When the S_O-F_i associate in baddeleyite-type hafnium(IV) oxide (charge 0, spin 1/2, on the O site with 3 Hf at a mean 2.08 Å, about C1 symmetry, nucleus: Hf with 6 O at 2.12 to 2.31 Å, 1 F at 2.24 Å and 1 S at 2.45 Å, 2.45 Å from the atom with the most spin) is calculated with PBEsol on HSE06 geometries (remark: this charge is never the stable one; the isotropic part lacks core polarization), the A_iso(¹⁷⁷Hf) is 17.0 MHz and the axial part (A∥ − A_iso)/2 of the ¹⁷⁷Hf hyperfine tensor is 2.37 MHz.